Calculations on the gas-phase dissociation CoCp(py) → CoCp + pyridine (py: pyridine) with B2GP-PLYP-D3(BJ)//ωB97X-D3(BJ) (remark: not checked against measurements) yield a dissociation energy at 0 K of 1.59 eV.
With binary-encounter-Bethe (BEB) theory on G0W0 levels//ωB97X-D3(BJ), we obtain for gaseous Ru(CO)(CNMe) (name: carbonyl(methyl isocyanide)ruthenium) (remark: not checked against measurements; a ground state's spin is unsure) a total electron impact ionisation cross-section at 50 eV of 17.8 Å², a total electron impact ionisation cross-section at 70 eV of 18.6 Å², a total electron impact ionisation cross-section at 100 eV of 18.2 Å², a total electron impact ionisation cross-section at 200 eV of 14.6 Å², a total electron impact ionisation cross-section at 500 eV of 8.70 Å² and a total electron impact ionisation cross-section at 1000 eV of 5.30 Å².